Computed values

SnHfS3Se(110) slab (Imm2, #44), 15.6 Å film / r2SCAN+SOC (remark: doubtful: it includes the strain energy of another functional's geometry) / surface energy: 0.40 J/m2
GaZnAgSe3(010) slab (Cm, #8), 8.0 Å film / hybrid DFT (HSE06) / surface energy: 0.26 J/m2
beta-WB(100) slab, 6.3 Å film / DFT (PBEsol) / surface energy: 4.06 J/m2
RuTa2(101) slab (P4/mmm, #123), 12.1 Å film / hybrid DFT (HSE06) (remark: doubtful: it includes the strain energy of another functional's geometry) / surface energy: 3.06 J/m2
Pd2Co(001) slab (I4/mmm, #139), 22.2 Å film / DFT (PBEsol) / surface energy: 1.77 J/m2
Sc2SbSe (Pnma), (001) surface, 20.2 Å film / DFT-LDA (remark: doubtful: it includes the strain energy of another functional's geometry) / surface energy: 1.39 J/m2
PtRh(101) slab (P4/nmm, #129), 10.2 Å film / hybrid DFT (HSE06) (remark: doubtful: it includes the strain energy of another functional's geometry) / surface energy: 2.23 J/m2
Ti3Zn2Ga (P4/mmm), (110) surface, 4.0 Å film / SevenNet-l3i5 (machine-learned potential) / surface energy: 1.34 J/m2